Computed values

aqueous Si-O scission with the HF/H₃O⁺ pair as the etchant (Si(OSiH₃)₂(OCH₃)-OSiH₃ cluster for SiO₂) (with 3 extra waters treated explicitly, 1 mol L⁻¹ preassembled etchant, via an associative path other than the lowest path identified) was studied in PBE0-D3(BJ)/SMD//B3LYP-D4 (remark: this method missed its lab check), where its Gibbs energy of activation at 25 °C taken as the largest increase from the reactants or any preceding minimum equals 70.2 kJ mol⁻¹.
Within hybrid DFT (HSE06), the (Hᵢ–Sc_Ga) defect complex in wurtzite gallium mononitride (space group P6₃mc, #186) (total spin moment of 1 μB in the 0 charge state and 0 μB in the -1 charge state) (remark: one charge is never the lowest (negative U); the pair isn't bound at some charges; such energies were too low in their lab check) is found to have a vertical emission energy for radiative electron capture at charge state 0 of 0.54 eV, a vertical photoionization energy for electron emission from charge state -1 of 2.43 eV, a vertical emission energy for recombination of a valence band hole with the defect in charge state -1 of 0.79 eV and a vertical excitation energy from the VBM to the defect level, initial charge state 0 of 2.67 eV.
Cu replacing Ru at the Σ7 (321) symmetric tilt boundary about [1̄11] in CsCl-type RuAl (optimal segregation site, A = 1.00 nm² per solute atom) was studied in DFT (r2SCAN), where its r_min(Cu–Al) measured from the solute equals 2.44 angstrom, its r_min(Cu–Ru) measured from the solute equals 2.71 angstrom, its atoms-in-molecules (AIM) charge of the Cu solute atom equals -1.17 e and its volume of the Voronoi polyhedron around the Cu solute equals 12.7 Å3.
Within optB88-vdW//rev-vdW-DF2, the decomposition of surface-bound CH₂C(C)CH₂ to surface-bound CH₂C(C)CH and hydrogen adatom on Ru(101̄5) (remark: not checked against measurements) is found to have a reaction energy E_rxn, non-interacting separate adsorbates of 0.63 eV.
the electron-induced loss of a singly charged hydrogen cation from gas-phase RhH(CO)₃ leaving neutral Rh(CO)₃ and 2 free electrons was studied in PBE0-D3(BJ)//ωB97X-D3(BJ) (remark: not checked against measurements), where its thermochemical onset at 0 K equals 16.55 eV.
Within r2SCAN on r2SCAN+rVV10 geometries, bulk antipolar orthorhombic (Pbca) ZrO2 (remark: not checked against measurements) is found to have a relative energy ΔE referenced to monoclinic P21/c bulk of 39.8 meV per cation.
monoclinic palladium dibromide (space group C2/c, #15) was studied in r2SCAN+rVV10//rev-vdW-DF2 (remark: not checked against measurements; counts from a falsely ferromagnetic state of an element; has imaginary modes), where its ΔGf(200 °C) from Pd(s) and Br₂(g, 1 bar), harmonic approximation equals -0.325 eV per atom, its ΔGf(300 °C) from Pd(s) and Br₂(g, 1 bar), harmonic approximation equals -0.274 eV per atom and its ΔGf(400 °C) from Pd(s) and Br₂(g, 1 bar), harmonic approximation equals -0.224 eV per atom.
Within HSE06 + transition-state theory with a kT/h prefactor, an N dangling bond (backed by two Si) near the interface of nitrided SiO2 on Si0.75Ge0.25(110) strained to Si (0.3 Å into the amorphous SiO2 from interface 2, total charge 0, reaction: N-H → bare N + H in a nearby bond) (remark: one path at one site in one model; the bonds that change differ from those named; not checked against measurements) is found to have a common logarithm of the forward rate coefficient in s⁻¹, with zero-point correction, at 125 °C of -25.3 and a common logarithm of the forward rate coefficient in s⁻¹, with zero-point correction, at 400 °C of -9.5.
Within rev-vdW-DF2, an adlayer of atomic H on Si-terminated hexagonal MoSi2(10-11) (1.07 nm² cell) is found to have a Φ(θ = 16.9 nm⁻²) of 4.54 eV, an average net Bader charge on each adsorbate at 16.9 nm^-2 of -0.53 e, a Φ(θ = 20.6 nm⁻²) of 4.17 eV and an average net Bader charge on each adsorbate at 20.6 nm^-2 of -0.52 e.
the aqueous cleavage of the Si-H bond of Si(SiH3)3-H (a cluster model of silicon) by two HF (3 further explicit waters, etchant at 1 mol/L, its parts already together, direct path with no adduct) was studied in ωB97M-V/C-PCM//B3LYP-D4 (remark: this method missed its lab check; the change with temperature is unreliable), where its log10 of the per-bond transition state theory rate in s⁻¹ at 80 °C with 1 M preformed etchant complex equals -5.5.
Within r2SCAN+rVV10, an Al atom (bonded to 3 Cl) of gaseous aluminium trichloride (AlCl3) (isolated molecule) is found to have an internuclear distance of the aluminum-chlorine bond of 2.07 angstrom.
the gas-phase dissociative electron attachment e⁻ + AlCl2(OMe) → AlCl(OMe) + Cl⁻ was studied in r2SCAN-D4//ωB97X-D3(BJ) (remark: not checked against measurements), where its thermochemical onset at 0 K equals 1.37 eV.
Within r2SCAN+rVV10 with HSE06 band edges, the Zr_Sb defect in tellurantimony (antimony tritelluride) (dopant-favourable growth limit, (Δμ_Zr, Δμ_Sb) = (-2.74, 0) eV with respect to the elements) (remark: an unsure finite-size correction; not checked against measurements) is found to have a defect formation energy ΔHD,q (q = +1, EF = EV) of 0.29 eV and a midgap formation energy of 0.51 eV.
Within r2SCAN+rVV10, the reaction Si-N + H2 → Si-H + H-N of one molecule with one Si-N bond in amorphous Si2N2O (at one 1.88 Å bond picked for a low transition state and for a low product, with the attacked Si bonded to 4 N, and the leaving N to 3 Si at angles of 89° and 156° to the bond) (remark: this method missed its lab check on reaction energies; a learned potential made the glass) is found to have a Gibbs energy of reaction ΔrG (25 °C, all partial pressures 1 bar) of -0.11 eV, a Gibbs energy of reaction ΔrG (400 °C, all partial pressures 1 bar) of 0.39 eV and a Gibbs energy of reaction ΔrG (900 °C, all partial pressures 1 bar) of 1.09 eV.
Within LAK on r2SCAN geometries, an O atom (bonded to 2 In and 2 Zn; 3.87 Å from the defect) at an O vacancy holding one H (charge +1; as H on metal; the missing O was bonded to 3 In and 1 Zn; nearest metals Zn at 1.9 Å, In at 2.2 Å, In at 2.3 Å, In at 2.7 Å and Zn at 3.6 Å) in amorphous In-Ga-Zn oxide (In:Ga:Zn = 1:1:2) (remark: such values missed their lab check; a learned potential made the glass; includes a lasting rearrangement of the glass) is found to have an electric quadrupole coupling constant C_Q of the O-17 nucleus of 1.74 MHz.
Within B2GP-PLYP-D3(BJ)//ωB97X-D3(BJ), the gas-phase dissociative ionization e⁻ + Mo(NtBu)2(NMe2)2 → Mo(NtBu)2(NMe2)⁺ + NMe2 + 2 e⁻ (remark: not checked against measurements) is found to have a thermochemical onset at 0 K of 9.39 eV.
Within r2SCAN+rVV10, polar orthorhombic (Pca21) Hf₀.₅Zr₀.₅O₂ with Y on 6.25% of the cation sites and compensating vacancies on 1.56% of the O sites ((001) film, +1% biaxial strain, one Hf₁₅Zr₁₅Y₂O₆₃ SQS) (remark: not checked against measurements) is found to have a mean static relative permittivity at constant strain of 23.8, an out-of-plane static relative permittivity of the film, strain-clamped of 25.3, a direction-averaged optical permittivity of 4.81, an ε11^S (static, a = long axis) of 20.5, an ε22^S (static) of 25.6 and an ε33^S (static, polar axis c) of 25.3.
the second transition state in the aqueous cleavage of the Si-H bond of Si(OSiH3)3-H (a cluster model of silicon's native oxide) by water (helped by F⁻) (3 further explicit waters, etchant at 1 mol/L, associative path; at this point: Si-H breaks and H transfer) was studied in B3LYP-D4/C-PCM, where its Si–H(leaving group) distance equals 1.727 angstrom and its unsigned wavenumber of the imaginary mode equals 472 cm^-1.
The reaction O-H* + MoCp2H2 → O-MoH2(C5H5)* + CpH (MoCp2H2 = bis(cyclopentadienyl)dihydridomolybdenum) at a full inhibitor layer of bis(dimethylamino)dimethylsilane (bound by SiMe2(NMe2)2 + H* → SiC4H12N* + C2H7N; 1.8 per nm²), less one molecule per cell, on amorphous Al₂O₃ with 7.2 OH/nm² (A = 1.11 nm², P = 10 Pa) was studied in transition-state theory on optB88-vdW//r2SCAN+rVV10 (remark: not checked against measurements; one patch of a glass that a learned potential made; the slab has a lower form; with estimated vibrations), where its log10 of the site-normalised net rate (s⁻¹) at 150 °C, parallel reactions not considered equals -9.3, its log10 of the site-normalised net rate (s⁻¹) at 250 °C, parallel reactions not considered equals -6.8 and its log10 of the site-normalised net rate (s⁻¹) at 350 °C, parallel reactions not considered equals -5.9.
Within PBE0-D3(BJ)/SMD//B3LYP-D4, the aqueous cleavage of the B-O bond of [B(OH)F2-OSiH3]⁻ (a cluster model of borosilicate glass) by H3PO4 (3 extra explicit H2O, [etchant] = 1 M, dissociative mechanism) (remark: this method missed its lab check; rough, as its top isn't a saddle) is found to have a Gibbs energy of activation at 25 °C taken as the largest increase from the reactants or any preceding minimum of 53.4 kJ mol⁻¹ and a log₁₀(k_TST/s⁻¹) per bond (25 °C, [etchant] = 1 M) of 3.4.
Nb-substituted 2H-MoSe₂ (P63/mmc, 2% of Mo replaced, N_Nb = 3.2×10²⁰ cm⁻³) (bulk layered material, ordered neutral dopants, lattice constants fixed at pristine r2SCAN+rVV10 values, SOC neglected) was studied in LAK on r2SCAN+rVV10 geometries (remark: not checked against measurements), where its depth of EF below the valence-band edge for rigid undoped-host bands with the same hole count equals 0.182 eV and its DOS at the Fermi level in the rigid-band approximation (undoped host, same hole density) equals 2.7e+21 per eV per cm³.
N on O's site next to Si on Ga's site in InGaZnO4 (space group P2/m) (Ga and Zn ordered in rows, charge +2, C1 symmetry, local vibrational mode: the 3rd highest of 3) was studied in DFT (r2SCAN) (remark: its lab check passed, but had no case like this), where its ν_harm equals 816 cm^-1, its harmonic vibrational frequency with silicon-30 substituted for the defect's silicon-28 atom equals 814 cm^-1 and its ν̃_harm (¹⁴N → ¹⁵N at the defect's N) equals 810 cm^-1.
Within rev-vdW-DF2//r2SCAN+rVV10, bis(ethylcyclopentadienyl)ruthenium adsorbed on a full inhibitor layer of butanoic acid (bound by nPrCOOH + OH* → C4H7O2* + H2O; 3.4 per nm²), less one molecule per cell, on amorphous SiO₂ with 4.1 OH/nm² (1.45 nm² of surface per supercell) (remark: not checked against measurements; one patch of a glass that a learned potential made; the slab has a lower form) is found to have a molecular adsorption energy (negative if bound) of -0.71 eV.
Within RPBE//rev-vdW-DF2, CF3C(O)2CHC(CF3)O adsorbed on Rh(211) (remark: the same calculation in rev-vdW-DF2 missed its lab check) is found to have a ΔEf [H₂O(g)/CH₄(g)/HF(g)/H₂(g) reference] of 13.04 eV.
Within rev-vdW-DF2, the band of the bend of OH bonded to two Hf and Mo (the higher in wavenumber of 2 such; one mode per cell) at the reacting site after the step Mo(CO)6 → Mo(CO)5* + CO on hydroxylated monoclinic HfO2(-111), with 2.3 terminal OH and 2.3 bridging OH per nm² (1.3 nm² cell) (remark: such values missed their lab check in r2SCAN+rVV10; the product may have lower forms) is found to have a ν̃_harm of 1238 cm^-1.
Within transition-state theory on ωB97M-V//r2SCAN+rVV10, the reaction Ru(tmm)(CO)3 → Ru(tmm)(CO)2* + CO (Ru(tmm)(CO)3 = tricarbonyl(trimethylenemethane)ruthenium) at a full inhibitor layer of (dimethylamino)trimethylsilane (bound by SiMe3(NMe2) + H* → SiC3H9* + C2H7N; 2.0 per nm²) on β-phase Si₃N₄(0001) covered by 6.0 OH and 6.0 NH per nm² (A = 1.50 nm², P = 10 Pa) (remark: not checked against measurements; a higher saddle may lie on the way; an unconfirmed saddle; the slab has a lower form; with estimated vibrations) is found to have an Arrhenius activation energy at 250 °C, relative to the adsorbed state of 2.57 eV, a lg(k/s⁻¹) for the reaction starting from the adsorbed state, 250 °C of -11.2, a log10 of the rate constant of the reverse reaction in s⁻¹ at 250 °C of 8.2 and a log10 of the reaction probability at 250 °C of -25.2.
Within B2GP-PLYP-D3(BJ)//ωB97X-D3(BJ), the gas-phase dissociative ionization e⁻ + AlMe2(acac) → AlMe2⁺ + acac + 2 e⁻ (acac: acetylacetonato) (remark: not checked against measurements) is found to have a thermochemical onset at 0 K of 12.12 eV.
A (101)-oriented surface of orthorhombic hafnium monosilicide (space group Pnma, #62) (outer planes as cut: Si/Hf/Hf/Hf at depths of 0.0/0.1/1.1/1.5 Å, axes: 6.9 × 3.8 × 5.2 Å) was studied in rev-vdW-DF2 (remark: not checked against measurements), where its workfunction equals 4.41 eV.
Randomly distributed Ni vacancies in trigonal Ni₂Al₃ (space group P3̄m1, #164) (Ni-site fraction 30%, overall site fraction 12.0/100) was studied in DFT (PBEsol), where its theoretical density equals 4.13 g/cm³ and its volumetric strain with respect to the ideal crystal with an equal number of sites (error bar of at least 0.5 percentage points) equals -2.4 %.
Within ωB97M-V/SMD//B3LYP-D4, the fourth transition state in the aqueous cleavage of the Al-O bond of Al(OH)2(H2O)-OAl(OH)2(H2O) (a cluster model of Al2O3) by HO2⁻ (keeping its O-O bond) (3 further explicit waters, etchant at 1 mol/L, a path on which the metal first binds the new group; at this point: Al-O breaks) is found to have a Wiberg bond order (WBO) of the aluminum–oxygen bond to the leaving group of 0.17, a q_IAO(central Al) of 1.47 e and an IAO partial charge of the leaving oxygen atom of -0.89 e.
Within HSE06 on r2SCAN geometries, the recoil ejection of SiF from the surface of Si(111):Cl (1 Cl per top Si) after Cl → F exchange at 7.8 sites/nm² (outward momentum normal to the surface imparted to the entire SiF moiety, attached via 3 Si–Si bonds with its Si lying 1.61 Å beneath the topmost atom, 1.15 nm² simulation cell, 0 K) (remark: the same calculation in r2SCAN missed its lab check on differences between elements' cohesive energies) is found to have an unrelaxed binding energy of SiF (cost of removal as a neutral unit, all atoms fixed) of 6.21 eV.
The reaction O-H* + WF6 → O-WF5* + HF on disordered RuO2 layer on Ru(0001), with 3.8 OH per nm² (a model of ruthenium's native oxide) (1.57 nm² cell) was studied in optB88-vdW//r2SCAN+rVV10 (remark: r2SCAN+rVV10 missed its lab check on barriers; a lower path may exist; its electronic state is in doubt; one patch of a glass that a learned potential made), where its saddle-point energy relative to the isolated reactants equals -0.18 eV.